Calculated properties

Na2Si3O7 (C2/c) by DD-r2SCANH -> calculated energy gap 9.15 eV
CsIr2PS (I4mm) by DFT-PBE -> heat of formation -0.43 eV per atom